formula	space group	functional	calculated G0W0+SOC direct band gap [eV]	calculated ΔE_g (direct minus fundamental, SOC-corrected G0W0) [eV]
K₂GeAs₂	Ibam, orthorhombic	G₀W₀@r²SCAN (with r²SCAN's spin-orbit coupling added)	2.09	0.12
BaAlGeH	P3m1, trigonal	G₀W₀@r²SCAN (with r²SCAN's spin-orbit coupling added)	1.71	0.44
double perovskite Ba₂LuSbO₆	-	G₀W₀@r²SCAN (with r²SCAN's spin-orbit coupling added)	6.01	0.00
Rb₂BiH	Pnma, orthorhombic	G₀W₀@r²SCAN (with r²SCAN's spin-orbit coupling added)	1.38	0.00
In₂TiF₆	Fm-3m, cubic	G₀W₀@r²SCAN (with r²SCAN's spin-orbit coupling added)	5.80	0.12
Na₂LiAuTe₂	Ibam, orthorhombic	G₀W₀@r²SCAN (with r²SCAN's spin-orbit coupling added)	3.60	0.33
BaSrTa₂O₇	Immm, orthorhombic	G₀W₀@r²SCAN (with r²SCAN's spin-orbit coupling added)	4.67	0.47
BaZnSbH	P3m1, trigonal	G₀W₀@r²SCAN (with r²SCAN's spin-orbit coupling added)	2.02	0.34
RbBr₃	Cmc2₁, orthorhombic	G₀W₀@r²SCAN (with r²SCAN's spin-orbit coupling added)	4.52	0.06
LiSbP₂Se₆	P2₁, monoclinic	G₀W₀@r²SCAN (with r²SCAN's spin-orbit coupling added)	2.24	0.08
K₄ZnP₂	R-3m, rhombohedral	G₀W₀@r²SCAN (with r²SCAN's spin-orbit coupling added)	2.25	0.06
Mg₂ScSbO₆	R3, rhombohedral	G₀W₀@r²SCAN (with r²SCAN's spin-orbit coupling added)	6.39	0.03
Sb(TeO₃)F	P2₁, monoclinic	G₀W₀@r²SCAN (with r²SCAN's spin-orbit coupling added)	5.25	0.16
RbInH₄	I4₁/a, tetragonal	G₀W₀@r²SCAN (with r²SCAN's spin-orbit coupling added)	6.93	0.30
LiBiS₂	R-3m, rhombohedral	G₀W₀@r²SCAN (with r²SCAN's spin-orbit coupling added)	1.42	0.00
KSCN	Ima2, orthorhombic	G₀W₀@r²SCAN	7.21	0.15
AuScO₂	P6₃/mmc, hexagonal	G₀W₀@r²SCAN (with r²SCAN's spin-orbit coupling added)	3.24	0.00
Ba₂AsCl	P6₃/mmc, hexagonal	G₀W₀@r²SCAN (with r²SCAN's spin-orbit coupling added)	2.37	0.07
LiAsTe₂	Cc, monoclinic	G₀W₀@r²SCAN (with r²SCAN's spin-orbit coupling added)	0.82	0.20
KNaSb₂S₄	P-1, triclinic	G₀W₀@r²SCAN (with r²SCAN's spin-orbit coupling added)	2.24	0.00
CaICl	P3m1, trigonal	G₀W₀@r²SCAN (with r²SCAN's spin-orbit coupling added)	6.13	0.00
In4Nb2O7	P-3m1	G₀W₀@r²SCAN (with r²SCAN's spin-orbit coupling added)	2.73	0.93
Tl2BeF4	P3	G₀W₀@r²SCAN (with r²SCAN's spin-orbit coupling added)	6.25	1.04
BaPb₂S₃	Pmmn, orthorhombic	G₀W₀@r²SCAN (with r²SCAN's spin-orbit coupling added)	1.80	0.01
Mg₂HgTe₃	Imm2, orthorhombic	G₀W₀@r²SCAN (with r²SCAN's spin-orbit coupling added)	2.25	0.00
RbTlBi₂S₄	C2, monoclinic	G₀W₀@r²SCAN (with r²SCAN's spin-orbit coupling added)	1.81	0.03
SbSI	P3m1, trigonal	G₀W₀@r²SCAN (with r²SCAN's spin-orbit coupling added)	1.81	0.19
Li₄CdP₂	Pmm2, orthorhombic	G₀W₀@r²SCAN (with r²SCAN's spin-orbit coupling added)	2.30	0.10
K4BaSi3O9	Ama2	G₀W₀@r²SCAN (with r²SCAN's spin-orbit coupling added)	7.47	0.00
BeHI	Pna21	G₀W₀@r²SCAN (with r²SCAN's spin-orbit coupling added)	5.86	0.05
LiInBr₄	I-4, tetragonal	G₀W₀@r²SCAN (with r²SCAN's spin-orbit coupling added)	5.32	0.00
KBa₄Bi₃O	I4/mcm, tetragonal	G₀W₀@r²SCAN (with r²SCAN's spin-orbit coupling added)	1.54	0.10